DFT results

PBEsol run on Ti4Ru3Cu (Pmmm, orthorhombic) finished: elastic Debye temperature = 415.5 K
GFN1-xTB (tight binding) run on InGa5P6 (Pmm2) finished: elastic Debye temperature = 359.9 K
PBEsol run on Y2PtTe (R3m, rhombohedral) finished: elastic Debye temperature = 230.1 K
PBEsol run on KHI2 (P63/mmc) finished: elastic Debye temperature = 66.14 K